First-principles data

Q: What does SCAN give for BaSr2Nb3O9 (space group P4/mmm, #123)?
A: The calculated bandgap energy is 0.00 eV.

Task: estimate the PBE result for SnGeSi2O8 (space group Pm).
Answer: ΔHf -1.98 eV atom⁻¹

Task: estimate the PBE+U result for EuW4Si2 (space group Pnnm, #58).
Answer: total magnetic moment per atom 1.01 μ_B/atom

Q: What does PBE give for NiAg (space group P-6m2, #187) (remark: doubtful: it includes the strain energy of another functional's geometry)?
A: The ΔHf is 0.34 eV atom⁻¹.

Q: What does LDA give for Ru2GeSi (space group P4/mmm) (at 8 GPa)?
A: The density of states within about 0.2 eV of the Fermi energy is 0.151 states/eV per atom and the Fermi velocity averaged over the Fermi surface is 8.578 10⁵ m/s.

Q: What does PBE+rVV10L give for CSiO4 (space group F-43m)?
A: The electron effective mass m* is 0.64 m_e.

Task: estimate the PW91 result for MnBO3 (space group R-3c, #167).
Answer: density of states within about 0.2 eV of the Fermi energy 0.253 states/eV per atom, spin polarization near the Fermi level 100 % and maximum spin magnetic moment on a single atom 3.714 Bohr magnetons

Task: estimate the PET-MAD-S 1.6 (machine-learned potential) result for Ba4AlSn3 (space group Pmm2, #25) (+2.4% (001) biaxial strain).
Answer: strain energy 7.907 meV per atom and avg. in-plane stress (+ = tension) 1.305 GPa

Task: estimate the PBEsol result for MgPb2S2Se (space group Imm2, #44) (remark: doubtful).
Answer: harmonic mean of the directional hole effective masses 0.347 m_e

Q: What does PBEsol give for Be2CrCo (space group Fm-3m)?
A: The density of states within about 0.2 eV of the Fermi energy is 0.918 states/eV per atom, the Fermi velocity averaged over the Fermi surface is 3.339 10⁵ m/s, the spin polarization near the Fermi level is 27.31 %, the GH is 80.90 GPa, the Hill-averaged Young's modulus is 209.2 GPa and the elastic stiffness c11 is 211.5 GPa.

Task: estimate the PBE result for Li2SnWS6 (space group R3).
Answer: ΔHf -0.62 eV atom⁻¹

Q: What does PBE give for Fe4Pd2PtNi (space group C2/m, #12) (in the Fe4Co2PtNi lattice)?
A: The ⟨dNN⟩ is 2.534 Å and the ⟨d⟩ from the Pd site to its 12 NNs is 2.575 Å.